DFT results

Crystal; Space group; System; Functional; Remark; Result
FeCo4AgGa2; P4/mmm; constrained to the FeRh4AgGa2 lattice; SCAN+rVV10; -; calculated bandgap 0.0 eV
CaYZn2Ga2; P-3m1; (0001)-plane biaxial strain: +2%; PET-MAD-S 1.6 (machine-learned potential); -; V/N 21 A^3/atom
Mg3Sn2ZnO6; P4mm; at 6 GPa; rev-vdW-DF2; -; CBM effective mass 0.29 m0
BaAgSi6; P4/mmm; on the lattice of BaAgGa6; r²SCAN; -; density of electronic states g(E) within roughly 0.2 eV on either side of the Fermi level 0.426 states/eV per atom
ZnO2; Fm-3m; -; DFT-LDA; doubtful: it includes the strain energy of another functional's geometry; energy relative to the Pa-3 phase 576.8 meV/atom
Fe6GaAl; P4/mmm; -; rMS-RPBEl; -; "density of electronic states g(E) within roughly 0.2 eV on either side of the Fermi level 0.406 states/eV per atom; spin polarization near EF -52.96 %; max. atomic spin moment ms 2.422 Bohr magnetons"
UFeGa5; P4/mmm; uniaxially strained by +2% along [110]; PBEsol+SOC; doubtful; magnetic moment per atom 0.0 μB/atom
LiTaRhTl; F-43m; -; GGA-PBEsol; -; K0 158 GPa
U2Ni2In; P4/mbm; (001)-plane biaxial strain: +1.6%; PET-OMat-S (machine-learned potential); -; V/N 19 A^3/atom
Pb7In3O2; Cmmm; -; GGA-PBEsol; -; calculated bandgap 0.0 eV
SnSe; Pm-3m; -; WC; -; "density of electronic states g(E) within roughly 0.2 eV on either side of the Fermi level 0.509 states/eV per atom; Fermi-surface average of vF 7.546 10⁵ m/s"
Ru3Rh2Co2; R-3m; -; GGA-PBEsol; -; "a 2.633 Å; c-axis lattice parameter 44.42 Å; crystal density 11.71 g/cm3; average distance from each atom to its closest neighbor 2.567 Å"
IrCo6Ni5; Cmmm; +3% uniaxial strain along [001]; GGA-PBEsol; -; "density of electronic states g(E) within roughly 0.4 eV on either side of the Fermi level 1.208 states/eV per atom; spin polarization near EF -49.87 %; max. atomic spin moment ms 1.724 Bohr magnetons; strain energy 6.431 meV/atom; stress along the uniaxial loading direction (positive for tension) 6.700 GPa"
GaAlBSb3; Cm; -; GGA-PBEsol; -; V/N 25 A^3/atom
HfTiRhCu3; P4mm; -; r²SCAN; -; "power reflection coefficient at 589 nm 50.02 %; refractive index at 589 nm 4.117; Im(ñ) at 589 nm 2.602; refractive index at 193 nm 1.473; Im(ñ) at 193 nm 2.360"
GaSCl; Amm2; (001)-plane biaxial strain: +1.5%; SCAN+rVV10; -; "harmonic mean of the directional hole effective masses 1.654 m0; strain energy 1.931 meV/atom; half-trace of the in-plane stress tensor (compression negative) 0.856 GPa"